DFT results

Ti4Al5 (I4/mmm, #139), neutral aluminum monovacancy (next to 6 Al and 6 Ti), 27-atom cell, Al-rich growth conditions by PET-OMAD-S (machine-learned potential) -> formation energy 2.13 eV
GaGe2Sb (I-42d, #122), neutral lithium interstitial, relative to the pure elements, supercell of 32 atoms by r2SCAN -> formation energy 0.00 eV
Ba2MgP2 (Ibam, #72), neutral magnesium monovacancy, relative to the pure elements, supercell of 30 atoms by PBEsol -> formation energy 2.67 eV
RuPtNiAl3 (P4mm, #99), neutral nickel monovacancy, relative to the pure elements, supercell of 24 atoms by PBEsol -> formation energy 1.45 eV